Simulation summary

[r²SCAN+rVV10] m-phase HfO2 (P21/c) with a silicon content of 6.25% of all cations, 0% biaxial strain relative to the polar phase's (111) plane, lowest-energy orientation for this phase, one Hf30Si2O64 SQS cell (remark: the monoclinic phase is strongly distorted): Bader charge of Si (average) = 3.30 e, Bader charge of Hf (average) = 2.73 e, Bader charge of O (average) = -1.38 e
[r²SCAN+rVV10] monoclinic (P21/c) ZrO2 with Si on 6.25% of the cation sites, clamped to the polar phase's (111) plane at -1% biaxial strain, in its own lowest orientation, one quasi-random Zr30Si2O64 cell (remark: the monoclinic phase is strongly distorted): Bader charge of Si (average) = 3.29 e, Bader charge of Zr (average) = 2.69 e, Bader charge of O (average) = -1.36 e
[r²SCAN] Ta40W35Si25, amorphous phase, spin-degenerate calculation (remark: a learned potential made the glass): average Bader charge on Si atoms = -0.92 e, average Bader charge on Ta atoms = 0.78 e, average Bader charge on W atoms = -0.23 e